Calculated properties

DFT-r2SCAN predicts that a dilute As solute in FeCo2B [Pnma] has an E_sol(As) of 1.42 eV, a heat of solution of arsenic at its solubility limit of 1.83 eV and a volume change per As solute atom of 10.9 Å³. r2SCAN+rVV10 predicts that chalcopyrite CdSiSb2 has a computed bandgap of 0.65 eV. r2SCAN+rVV10 gives Cs2TlInI6 [Fm-3m] an E_f of -1.10 eV/atom. r2SCAN+rVV10 predicts that a Mg4Hg11CrS16(110) slab [I-42m] has a surface energy per unit area of 0.47 J/m2. an optimally tuned hybrid (PBE-based, with a spin-orbit correction) gives Sc3IrO6 [R-3] a computed optimally tuned hybrid-functional separation between the lowest direct gap and the fundamental gap of 0.02 eV. r2SCAN+rVV10 predicts that K3Cu3As2 [R-3m] has a B_0 of 30 GPa. r2SCAN+rVV10 gives the (100) surface of La3B2N4 [Immm] a surface energy per unit area of 1.46 J/m2. r2SCAN, against HSE06's band edges predicts that B on P's site in Mg2PN3 [Cmc21] has a depth ΔE of the deepest defect level from the closer of E_c and E_v of 2.00 eV.